Calculated properties

Crystal & Symmetry & Case & Theory & Remark & Result \\
\hline
intermetallic RhPt₃Zn₄ & P4/mmm, #123 & Ga substitutional on Zn (GaZn), 1 of 16 replaced & optB88-vdW & doubtful: the cells may differ in a second way, such as a distortion that only some of them made, so their differences needn't come from the stated change & average DOS within approximately ±0.4 eV of the Fermi level 0.268 states/eV per atom \\
CoNiAs & P-62m & (10-10) surface, 15.6 Å film & DFT-PBEsol & - & work function φ 4.87 eV \\
MgHfTi2O7 & C2 & - & HSE12 & - & calculated width of the largest electronic gap close to E_F 6.142 eV; calculated occupied-unoccupied gap 6.142 eV \\
WSeTe & Pmmn & P substituting for Se, 1 in 8 & rVV10 & doubtful & net spin magnetic moment per cell 0.094 μB; highest spin magnetic moment among all atomic sites 0.013 μB \\
Sr2Cu2CoO2Se2 & I4/mmm & - & DFT-PBEsol & - & total magnetic moment per atom 0.24 μB per atom \\
intermetallic Y₄PdZn₂Al & - & (101̄0) slab, approximately 7 Å thick, {211} in cubic notation, with indium replacing the outermost aluminum & DFT-PBEsol & - & average DOS within approximately ±0.2 eV of the Fermi level 0.907 states/eV per atom \\
KInSbH & R3m, #160 & - & DFT-HSE06 & - & a-axis length 4.566 angstrom; cell length c 19.57 angstrom; calculated density 3.901 g/cm3; average nearest-neighbour interatomic distance 2.332 angstrom; mean separation ⟨d⟩ between potassium and its 3 closest neighbors 2.846 angstrom \\
geikielite (magnesium metatitanate) & - & Fe substitutional on Ti (FeTi), 1 of 8 replaced & DFT-r2SCAN & doubtful: the run may have ended in a false, metastable or unconverged electronic or spin state & net spin magnetic moment per cell 4 μB; highest spin magnetic moment among all atomic sites 3.334 μB \\
Ta₄C₂N(112̄0) surface & R3̄m, #166 & thickness t = 7.8 Å & DFT-r2SCAN & - & surface formation energy 3.26 J m⁻² \\
ZrSn₃S₅Se₃ & P3m1, #156 & neutral S vacancy (VS) (site 1 of 5), 36 atoms per supercell & r2SCAN+D3(BJ) & - & calculated width of the largest electronic gap close to E_F 0.673 eV; calculated occupied-unoccupied gap 0.673 eV \\
antiperovskite rubidium auride oxide & - & Ag substitutional on Au (AgAu), 1 of 7 replaced & DFT-r2SCAN & - & ΔE_sub 0.87 eV \\
rubidium scandium chromium oxide RbScCr₂O₈ & C2/m, #12 & neutral Sc vacancy (VSc), 48-atom cell, μ_i = μ_i(pure element) & DFT-r2SCAN & doubtful: the cell, or its vacuum, may be too small for this result & formation energy E_f 14.70 eV \\
strontium palladium arsenide Sr₂Pd₄As₃ & I4̄m2, #119 & - & SCAN+rVV10 & - & calculated band gap 0.00 eV \\
Mg₂Cd₄SeS₄Te & Cm, #8 & - & DFT-PBEsol & - & electron effective mass m* 0.13 m₀ \\
zirconium titanium selenide Zr₃TiSe₈ & R3̄m, #166 & - & DFT (LDA) & doubtful: it includes the strain energy of another functional's geometry & ΔH_f -1.31 eV per atom \\
MgY4Zn2Al & R-3m & (10-10) surface, 5.9 Å film & HSEsol & doubtful: it includes the strain energy of another functional's geometry & surface formation energy 1.30 J m⁻² \\
intermetallic Sc₃Au₂CuZn₃ & P31m, #157 & neutral Au vacancy (VAu), 27 atoms per supercell & r2SCAN+SOC & - & average DOS within approximately ±0.4 eV of the Fermi level 0.614 states/eV per atom \\
potassium manganese trifluoride & - & (100) slab, thickness ≈ 9 Å, Br substituted for the outermost F & DFT-HSE06 & - & total magnetic moment per atom 1.00 μB per atom \\
GaAlNAs & P222₁, #17 & - & DFT-r2SCAN & - & a-axis length 5.029 angstrom; lattice parameter b 5.040 angstrom; cell length c 5.063 angstrom \\
cubic pyrochlore calcium pyroniobate & - & Cr substitutional on Nb (CrNb), 1 of 8 replaced & DFT-PBEsol & - & ΔE_sub 4.17 eV \\
Ti12AgZn3 & P4/mmm & - & DFT-r2SCAN & - & average DOS within approximately ±0.4 eV of the Fermi level 1.229 states/eV per atom \\
Ba4Ge2O & P21/m & Sn substituting for Ge (site 1 of 2), 1 in 8 & r2SCAN+SOC & - & average DOS within approximately ±0.4 eV of the Fermi level 0.290 states/eV per atom \\
LaInOSe2 & P4/nmm & (100) surface, 4.1 Å film & DFT (LDA) & - & valence band maximum below the vacuum level 5.45 eV \\
RhZn & Pm-3m & - & DFT-r2SCAN & - & average volume per atom 13.3 Å^3/atom \\
Ca2MnI6 & - & S substituting for I in a sheet, 1 in 24 & DFT-r2SCAN & - & calculated width of the largest electronic gap close to E_F 1.903 eV; calculated occupied-unoccupied gap 0.747 eV \\
terbium cobalt boride TbCo₃B₂ & P6/mmm, #191 & neutral Tb vacancy (VTb), 36-atom cell, μ_i = μ_i(pure element) & DFT-PBEsol & - & formation energy E_f 4.36 eV \\
Zr8Sn & - & (110) film, about 14 Å thick ({100} on the underlying cubic axes), with Sc for the outermost Zr & DFT-PBEsol & - & work function φ 3.39 eV \\
Y₃RhPd₂InSn₂ & Cm, #8 & neutral Pd-on-Y antisite (PdY) (site 1 of 2), 27 atoms per supercell & DFT-r2SCAN & - & average outward displacement of the defect's nearest neighbors -0.089 angstrom; largest host-atom relaxation distance 0.320 angstrom \\
SnSbAs2 & R3m & Bi substituting for Sn, 1 in 7 & DFT-HSE06 & - & average DOS within approximately ±0.4 eV of the Fermi level 0.339 states/eV per atom \\
intermetallic SrCa₃Zn₈ & P3m1, #156 & neutral Zn vacancy (VZn) (site 4 of 4), 36-atom cell, μ_i = μ_i(pure element) & DFT (LDA) & doubtful: it includes the strain energy of another functional's geometry & formation energy E_f 1.39 eV \\
BaRh2SnAs & I4mm & Sb substituting for As, 1 in 5 & DFT-r2SCAN & - & ΔE_sub 0.62 eV \\
zirconium ditelluride & P6₃mc, #186 & 2D form, 1L & rev-vdW-DF2 & doubtful & work function φ 5.02 eV \\